Computed values

Rh$_{2}$CuAl$_{8}$(010) surface in C2/m, no. 12, t$_{film}$ = 20.4 Å by HISS -> calculated band gap 0.00 eV